First-principles data

According to G0W0@r2SCAN + r2SCAN relaxation energies, a Nb-for-Ca substitution in fluorite CaF2 (remark: less sure for a partly filled d or f shell; an unsure finite-size correction; the host's gap may be too narrow; not converged with the cell's size; not checked against measurements) has a (3+/2+) triple donor level above the valence band of 4.54 eV.

According to PBEsol, Ta segregated at the Σ9 (221)[1-10] symmetric tilt grain boundary in fcc Ir (one solute atom per 0.89 nm²) (remark: the same calculation in r2SCAN missed its lab check) has an impurity segregation energy from substitutional solution in bulk iridium, energetically most favourable site (negative if bound) of -0.26 eV.